W2EuTlO8 (space group C2/c, #15) by r²SCAN => other spins edge below the valence band top 0.01 eV, other spins edge above the conduction band bottom 3.27 eV
Y2CBi (space group R-3m, #166) by r²SCAN => volume 22.8 Å³/atom
CuPt6Mo (space group P4/mmm, #123) by r²SCAN => states at Fermi level with spin-orbit coupling 0.74 per eV per atom
AgCu4Y5 (space group P4/mmm, #123) by r²SCAN => colour CIELAB (L*) 69, colour CIELAB (a*) 4, colour CIELAB (b*) 6, colour CIELAB (C*) 7
Fe2Ba3O6 (space group I4/mmm, #139) by r²SCAN+U => bulk modulus 105 GPa
VCaSi2O7 (space group C2, #5) by r²SCAN+U => magnetisation 0.094 T
NiTiZr (space group Pnma, #62) by r²SCAN => bulk modulus 135 GPa
BaSr4Au2O8 (space group I4/mmm) by r²SCAN => mean Bader basin volume (Ba) 21.5 Å³, mean Bader basin volume (Sr) 16.4 Å³, mean Bader basin volume (Au) 17.1 Å³, mean Bader basin volume (O) 14.1 Å³
Ag2ZnGeTe4 (space group I-4) by r²SCAN+rVV10 => hole mass (in the ab plane) 0.47 m_e, hole mass (along c) 0.24 m_e
Pt3GeBi2 (space group Cmcm, #63) by r²SCAN => volume 20.8 Å³/atom
AgCuLa6 (space group I4/mmm, #139) by r²SCAN => states at the Fermi level per eV per atom of its element (La 5d) 0.92, states at the Fermi level per eV per atom of its element (La 4f) 0.11, states at the Fermi level per eV per atom of its element (Cu 3d) 0.091, states at the Fermi level per eV per atom of its element (Ag 4d) 0.056
Ga7In2 (space group P-31m, #162) by r²SCAN => width of hyperbolic range 0.00 eV, mean interband ε2 from 800 to 2500 nm 32
Al5Rh6Mg (space group Immm, #71) by r²SCAN => mean Bader charge (Mg) 1.61 e, mean Bader charge (Rh) -1.97 e, mean Bader charge (Al) 2.04 e
Al3CoZr2 (space group R-3m, #166) by r²SCAN => plasma frequency 2.55 eV, rms Fermi velocity 2.82 ×10⁵ m/s, resistivity times mean free path 23.4 ×10⁻¹⁶ Ω m², lowest plasma frequency 2.31 eV, highest plasma frequency 2.96 eV, resistivity times mean free path along best axis 17.7 ×10⁻¹⁶ Ω m²
Pb2SrBr6 (space group C2/m, #12) by r²SCAN+rVV10 => mean electron effective mass 0.57 m_e
Fe3Fr2F8 (space group C2/m, #12) by r²SCAN+U => volume 19.0 Å³/atom
AuPtF6 (space group P-1, #2) by r²SCAN => electron density of states mass 8.7 m_e, effective density of conduction states at 300 K 6.4e+20 per cm³, distance to the next conduction band of its spin 0.00 eV, distance to the conduction bottom of the other spin 1.21 eV, hole mass 8.5 m_e, hole density of states mass 8.0 m_e
InNiMg3 (space group C2/m, #12) by r²SCAN => nearest neighbours (Mg–Ni) 2.49 Å, nearest neighbours (Ni–In) 2.52 Å
MnSc3C3 (space group Cmcm, #63) by r²SCAN => mean Bader basin volume (Sc) 10.2 Å³, mean Bader basin volume (Mn) 14.7 Å³, mean Bader basin volume (C) 15.6 Å³
PaCs2S3 (space group C2/m, #12) by r²SCAN+rVV10 => net magnetic moment 0.00 μB/atom
NiSmAs (space group P-6m2, #187) by r²SCAN => plasma frequency 3.53 eV, rms Fermi velocity 3.98 ×10⁵ m/s, resistivity times mean free path 17.9 ×10⁻¹⁶ Ω m², lowest plasma frequency 3.31 eV, highest plasma frequency 3.63 eV, resistivity times mean free path along best axis 15.6 ×10⁻¹⁶ Ω m²
NiFeCr (space group I4mm, #107) by r²SCAN => states at the Fermi level per eV per atom of its element (Cr 3d) 0.36, states at the Fermi level per eV per atom of its element (Fe 3d) 0.045, states at the Fermi level per eV per atom of its element (Ni 3d) 0.49
K2GeBr4 (space group Fdd2) by r²SCAN+rVV10 shifted to the HSE06 gap => refractive index at 589 nm (along a) 1.98, refractive index at 589 nm (along b) 1.97, refractive index at 589 nm (along c) 1.89
HfCu2Li2Te4 (space group C2/m, #12) by r²SCAN+rVV10 => quadrupole coupling size (Cu) 3.94 MHz, highest NQR line (Cu) 2.23 MHz, field gradient Vzz (Hf) -8.68 ×10²¹ V/m², field gradient's asymmetry (Hf) 0.12, quadrupole coupling size (Hf) 707 MHz, highest NQR line (Hf) 151 MHz
In5Pt (space group P2_1/m, #11) by r²SCAN => interband ε2 (0.5 eV) 124, interband ε2 (0.75 eV) 103, interband ε2 (1 eV) 74, interband ε2 (1.25 eV) 53, interband ε2 (1.5 eV) 37, interband ε2 (2 eV) 24
RuLi6KO6 (space group R-3m, #166) by r²SCAN shifted to the HSE06 gap => refractive index at 589 nm (across c) 2.10, refractive index at 589 nm (along c) 2.05
GaNiLa3 (space group C2/m, #12) by r²SCAN => volume 26.2 Å³/atom
V2ZnO4 (space group I4_1/a, #88) by r²SCAN+U => electrons per atom (filled shells, Zn 3d) 9.9, band centre from the valence band top (filled shells, Zn 3d) -5.96 eV, electrons per atom (filled shells, V 3d) 3.1, band centre from the valence band top (filled shells, V 3d) -2.35 eV, electrons per atom (filled shells, O 2p) 5.1, band centre from the valence band top (filled shells, O 2p) -4.54 eV
OsSc3C4 (space group Immm, #71) by r²SCAN => elastic constant (C11) 265 GPa, elastic constant (C12) 150 GPa, elastic constant (C13) 96.9 GPa, elastic constant (C22) 429 GPa, elastic constant (C23) 146 GPa, elastic constant (C33) 412 GPa
MnIn2PaO6 (space group R3) by r²SCAN+U => electrons per atom (filled shells, Mn 3d) 5.1, band centre from the Fermi level (filled shells, Mn 3d) -4.57 eV, electrons per atom (filled shells, In 5s) 0.6, band centre from the Fermi level (filled shells, In 5s) -8.10 eV, electrons per atom (filled shells, In 5p) 0.7, band centre from the Fermi level (filled shells, In 5p) -6.38 eV
Ag4KF7 (space group Cm, #8) by HSE => theoretical least direct gap 2.09 eV
CaRbCsBr4 (space group I4mm, #107) by r²SCAN+rVV10 => electrons per atom (filled shells, Cs 5p) 6.0, band centre from the valence band top (filled shells, Cs 5p) -6.50 eV, electrons per atom (filled shells, Rb 4p) 6.0, band centre from the valence band top (filled shells, Rb 4p) -9.29 eV, electrons per atom (filled shells, Br 4p) 5.8, band centre from the valence band top (filled shells, Br 4p) -0.93 eV